Compound  System  Functional  Remark  Pseudocubic short-axis length [angstrom]  Intermediate pseudocubic lattice parameter [angstrom]  Longest pseudocubic lattice constant [angstrom]
monoclinic (P21/c) HfO2 with Be on 3.12% of the cation sites and compensating vacancies on 1.56% of the O sites  clamped to the polar phase's (001) plane at +2% biaxial strain, in its own lowest orientation, one quasi-random Hf31BeO63 cell  LDA  not checked against measurements  5.051  5.092  5.286
HfO2, tetragonal, S.G. P42/nmc, 18.8% of cation sites occupied by Ge  fully relaxed, single Hf26Ge6O64 SQS  r2SCAN+rVV10  not checked against measurements; the tetragonal cell is distorted, and is tetragonal only on average  4.974  5.020  5.247
antipolar Pbca-ZrO2 with 6.25% of the host cations replaced by aluminum and 1.56% of the oxygen sites left vacant to compensate  on a (001) polar-phase template at +3% epitaxial strain, in its own energetically favored orientation, one Zr30Al2O63 quasirandom configuration  LDA  not checked against measurements  4.845  5.150  5.345
P21/c monoclinic phase of Hf0.5Zr0.5O2 with Sb dopants at 6.25% of cation sites and charge-neutralizing O vacancies at 1.56% of sites  fully relaxed, single Hf15Zr15Sb2O63 SQS  r2SCAN+rVV10  not checked against measurements  5.118  5.232  5.284